First-principles data

Formula	Symmetry	System	Theory	Total magnetic moment per atom [μB/atom]
tetragonal ordered EuS0.5Te0.5	P4/mmm, tetragonal	-	DFT (PBEsol)	3.48
GeCrTe3	-	sheet	DFT (PBE)	0.60
RbFeP3O9	R3	-	PBE+U	0.29
hexagonal CoAg	P-6m2, hexagonal	-	DFT (LDA)	0.84
RuFe	Cmmm	-	WC	1.60
hexagonal PdNi	P-6m2, hexagonal	+1.5% biaxial strain in the (10-10) plane	DFT (LDA)	0.52
Li2VSiO5	P4/nmm	-	DFT (r2SCAN)	0.11
orthorhombic KNaNiF4	Fmm2, orthorhombic	-	DFT (LDA)	0.00
orthorhombic CoAgInSb	Pmn21, orthorhombic	-	DFT (PBEsol)	0.13
CoAl	Cm	-	DFT (LDA)	0.00
rhombohedral Mn3RuGe4	R3, rhombohedral	at 4 GPa	optB86b-vdW	0.84
trigonal Nb3ReS4Se4	P3m1, trigonal	at 4 GPa	DFT (LDA)	0.01